First-principles data

C4 Si3 Ti1 (Cm), (010) facet, slab thickness = 4.7 Å / DFT-HSE06 / ionization potential (IP): 5.1 eV
Al4 As1 In1 P4 (Imm2), (010) facet, slab thickness = 7.9 Å / r2SCAN+D4 / ionization potential (IP): 5.3 eV
YHBrI, neutral Y vacancy in a sheet, 36-atom cell / HISS (remark: doubtful) / ionization potential (IP): 6.7 eV
Ca1 Cl1 In1 O2 (C2/m), (100) facet, slab thickness = 16.2 Å / HISS / ionization potential (IP): 7.7 eV
Hg2 Mg1 Te3 (Imm2), (010) facet, slab thickness = 13.8 Å / DFT-PBEsol / ionization potential (IP): 5.3 eV
Ag2 Cd1 Ge1 S4 (I-42m), (100) facet, slab thickness = 8.4 Å / DFT-r2SCAN / ionization potential (IP): 6.1 eV
Ga1 In5 Sb6 (C2), (100) facet, slab thickness = 13.7 Å / DFT-HSE06 / ionization potential (IP): 4.8 eV
RbKSe5 (Cm), (010) surface, 8.4 Å film / DFT-r2SCAN / ionization potential (IP): 4.5 eV
Bi1 Cu1 Se3 Sn1 (P21/m), (001) facet, slab thickness = 8.8 Å / DFT-PBEsol / ionization potential (IP): 4.5 eV
Br1 Po1 Rh1, 2D sheet / DFT-PBEsol / ionization potential (IP): 5.0 eV
Li2 Na2 Np1 O5 (Cm), (010) facet, slab thickness = 6.7 Å / HSE12s / ionization potential (IP): 5.6 eV
Ge1 Si1 (P21/m), (010) facet, H-capped slab of thickness 3.9 Å / DFT-r2SCAN / ionization potential (IP): 5.1 eV
Cd1 Sn1 Te4 Zn2 (I-4), (100) facet, slab thickness = 16.3 Å / DFT-PBEsol / ionization potential (IP): 5.0 eV
ScZrTaO6 (P42nm), (100) surface, 7.2 Å film / DFT-PBEsol / ionization potential (IP): 7.6 eV
Fr2PtI6, (111) film, about 13 Å thick (on the ordered crystal's own axes), with Cs for the outermost Fr / HSE12 / ionization potential (IP): 6.2 eV
Hg1 Sn1 Te4 Tl2 (I-42m), (100) facet, slab thickness = 16.8 Å / DFT-HSE06 / ionization potential (IP): 5.6 eV